Computed values

| Compound | Symmetry | Case | Theory | Remark | Nb-rich equilibrium activation enthalpy of diffusion via V_Nb, with its most stable site as the zero of energy [eV] | Activation energy for Nb-vacancy-mediated diffusion at equilibrium under N-rich conditions, referenced to the most stable site [eV] |
|---|---|---|---|---|---|---|
| niobium(III) nitride | P$\bar{6}$m2 | dissolved Cr, chemical potentials bounded by the elemental phases or spontaneous vacancy formation, competing compounds not considered | r²SCAN | this method missed its lab check | 5.90 | 3.24 |
| Nb$_{4}$N$_{3}$ (niobium nitride) | I4/mmm | dissolved Y, chemical potentials bounded by the elemental phases or spontaneous vacancy formation, competing compounds not considered | optB86b-vdW on r2SCAN geometries | the same calculation in r2SCAN missed its lab check | 5.86 | 3.85 |